Compound  Case  Method  Remark  Result
a-SiO2 with 4.1 surface OH sites per nm²  band of the antisymmetric Si-O stretch of O bonded to C and Si (mixed with the skeletal bend at Si bonded to C and three O; O-C stretch of CH3 bonded to O; one mode per cell) at the reacting site after the step O-H* + Si(nPr)(OMe)3 → O-Si(nPr)(OMe)2* + MeOH, cell area 1.5 nm²  r2SCAN+rVV10  not checked against measurements; one small patch, and a learned potential made the glass; the product may have lower forms  infrared intensity per cell for polarization perpendicular to the surface 0.2 km/mol
otherwise hydrogen-terminated Si(110) surface  band of the Si-H stretch of SiH bonded to three Si (2 modes per cell) at the reacting site after the step SiHCl3(g) → SiHCl2* + Cl* (at two bonded surface atoms (bare Ge and bare Ge)), cell area 1.3 nm²  rev-vdW-DF2  not checked against measurements; the product may have lower forms  infrared intensity per cell for polarization perpendicular to the surface 6.8 km/mol
bare Ru(0001)  band of the symmetric C-H stretch of CH2 bonded to C and Zn (one mode per cell) at the reacting site before the step ZnEt* → Zn* + Et* (earlier: ZnEt2 dissociates at its bond to Et), 1.0 nm² cell  GGA-PBEsol  not checked against measurements  infrared intensity per cell for polarization perpendicular to the surface 3.1 km/mol
bare (110) facet of InP  band of the antisymmetric Mo-O stretch of O bonded to In and Mo (one mode per cell) at the reacting site after the step MoO2Cl2 → MoO2Cl* + Cl*, cell area 1.5 nm²  GGA-PBEsol  not checked against measurements; the product may have lower forms; rough, from few k-points  absolute IR intensity A per cell (E ∥ surface, both directions summed) 430 km/mol
β-Si3N4(0001) surface terminated with 6.0 NH2 and 6.0 NH per nm²  band of the Si-N stretch of NH bonded to Hf and Si (one mode per cell) at the reacting site after the step N-H* + Hf(NEtMe)4 → N-Hf(NEtMe)3* + HNEtMe, cell area 1.5 nm²  GGA-PBEsol  not checked against measurements; the product may have lower forms  infrared intensity per cell for polarization perpendicular to the surface 9.4 km/mol
hydroxylated monoclinic HfO2(-111), with 2.3 terminal OH and 2.3 bridging OH per nm²  band of the Hf-O stretch of OH bonded to Hf (one mode per cell) at the reacting site before the step O-H* + Si(nPr)Cl3 → O-Si(nPr)Cl2* + HCl, 1.3 nm² cell  GGA-PBEsol  not checked against measurements; less sure, as it couples to atoms that were held  infrared intensity per cell for polarization perpendicular to the surface 22 km/mol
hydroxylated α-Al2O3(0001), with 15.3 bridging OH per nm²  band of the umbrella of CH3 bonded to Al (2 modes per cell) at the reacting site after the step O-SiMe3* + AlMe3 → O-AlMe2* + SiMe4 (earlier: SiMe3(NMe2) binds at O-H and loses NMe2 as HNMe2), 1.4 nm² cell  GGA-PBEsol  not checked against measurements; the product may have lower forms  infrared intensity per cell for polarization perpendicular to the surface 38 km/mol
a-InGaZnO4 with 6.9 surface OH sites per nm²  band of the symmetric Ga-C stretch of CH3 bonded to Ga (one mode per cell) at the reacting site before the step O-GaMe2* + H2O → O-GaMe(OH)* + CH4 (earlier: GaMe3 binds at O-H and loses Me as CH4), cell area 1.2 nm²  GGA-PBEsol  not checked against measurements; one small patch, and a learned potential made the glass; noisy force constants; rough, from few k-points  absolute IR intensity A per cell (E ∥ surface, both directions summed) 54 km/mol